one-shot HSE06 on r²SCAN+rVV10 orbitals and geometries gives a free-standing (-101) film of 8 cation layers cut from monoclinic (P21/c) Hf0.5Zr0.5O2 (Hf and Zr in alternate planes, 1×2 cell, bare) (remark: not checked against measurements) a surface energy γ (mean of both faces) of 1.4 J/m^2 and a ΔE_tot w.r.t. the bulk P21/c phase of 385.9 meV per cation. PBEsol on r²SCAN+rVV10 geometries gives a free-standing (001) slab of monoclinic (P21/c) HfO2 with 6 cation layers (HCl uptake: 1 per 26 Å² per face) (remark: not checked against measurements) a surface energy γ (mean of both faces, relative to the crystal and free HCl at 0 K) of 0.5 J/m^2, an E − E_ref (ref.: bulk monoclinic P21/c with isolated HCl at 0 K) of 138.0 meV per cation and an integral adsorption energy per HCl, starting from the uncovered film (negative for exothermic uptake) of -1.968 eV. r²SCAN+rVV10 gives a free-standing (110) slab of monoclinic (P21/c) ZrO2 with 8 cation layers (surface peroxide formed by adding 1 O to each face of the 39 Å² cell) (remark: not checked against measurements) a surface energy γ (mean of both faces, relative to the crystal and free O2 at 0 K) of 1.7 J/m^2, an E − E_ref (ref.: bulk monoclinic P21/c with isolated O2 at 0 K) of 525.2 meV per cation, a ΔE per O added as peroxide (from bare film + O2, ΔE < 0 favourable) of 0.085 eV, an absolute value of the vacuum-level discontinuity across the film of 0.00 eV and an ionization energy shift with respect to the bare film (referenced to the bulk band edge, average of both faces) of 0.49 eV. PBEsol on r²SCAN+rVV10 geometries predicts that a free-standing (001)-cut membrane of rutile-structured TiO2 (P42/mnm) comprising 3 cationic layers (clean surface, symmetry-constrained) (remark: not checked against measurements; keeps its phase only while its symmetry is held) has a surface energy γ (mean of both faces) of 2.1 J/m^2 and an absolute value of the vacuum-level discontinuity across the film of 0.00 eV.